Calculated properties

r2SCAN meta-GGA run on Ca2PN3 (space group Cmce), (010) surface, ending in Ca over N, from the bulk band edges finished: VBM depth below vacuum = 2.40 eV
HSE06 hybrid DFT run on BaNiO2(010) (space group Cmcm), Ba-terminated, with 2 O beneath, from the bulk band edges finished: VBM depth below vacuum = 2.85 eV
HSE06 hybrid DFT run on Sr2CoF6(001) (space group P21/c), F-terminated, with Sr2F2 beneath, from the bulk band edges finished: VBM depth below vacuum = 7.20 eV
r2SCAN+U run on Mn3O2(BO3) (space group Pbam), (001) face, Mn3O6B2-terminated, with Mn3O4 beneath, from the bulk band edges finished: VBM depth below vacuum = 4.77 eV
HSE06 hybrid DFT run on Tm(OH)2Cl(10-1) (space group P21/m), terminated by Cl (out of OCl), with Tm, O (out of OCl) and H beneath, from the bulk band edges (remark: 4f levels left out) finished: VBM depth below vacuum = 9.50 eV
HSE06 hybrid DFT run on CsCoCl3·2H2O(100) (space group Pcca), CsCl-terminated, with H beneath, from the bulk band edges finished: VBM depth below vacuum = 6.62 eV
HSE06 hybrid DFT run on Y2MgHfO6 (space group P21/c), (010) surface, ending in half a plane of O over half a plane of O and YO, from the bulk band edges finished: VBM depth below vacuum = 8.10 eV
HSE06 hybrid DFT run on triclinic copper tungstate(001), O-terminated, with CuO beneath, from the bulk band edges finished: VBM depth below vacuum = 8.12 eV
r2SCAN meta-GGA run on PdSe2 (space group C2/c), (001) surface, ending in Se over Pd, from the bulk band edges finished: VBM depth below vacuum = 5.33 eV
r2SCAN+rVV10 run on AgCuIn2Te2Se2(20-1) (space group C2), Se-terminated, with AgIn beneath, from the bulk band edges finished: VBM depth below vacuum = 5.14 eV
r2SCAN+rVV10 run on Cu2Al2Te3Se(20-1) (space group C2), Cu-terminated, with Se beneath, from the bulk band edges finished: VBM depth below vacuum = 5.02 eV
r2SCAN+rVV10 run on Rb2S5 (rubidium pentasulfide) (space group P212121), (001) face, Rb-terminated, with S beneath, from the bulk band edges finished: VBM depth below vacuum = 3.70 eV
HSE06 hybrid DFT run on AgMg2InTe4(110) (space group I-42m), AgInTe2-terminated, with Mg2Te2 beneath, from the bulk band edges finished: VBM depth below vacuum = 5.95 eV
HSE06 hybrid DFT run on MgZnSeS(11-20) (space group R3m), MgZnSeS-terminated, with MgZnSeS beneath, from the bulk band edges finished: VBM depth below vacuum = 6.45 eV
HSE06 hybrid DFT run on Na3GeTe3(011) (space group P21/c), Na-terminated, with Na beneath, from the bulk band edges finished: VBM depth below vacuum = 4.48 eV
HSE06 hybrid DFT run on SrAgSF(101) (space group P4/nmm), Sr-terminated, with AgF beneath, from the bulk band edges finished: VBM depth below vacuum = 3.87 eV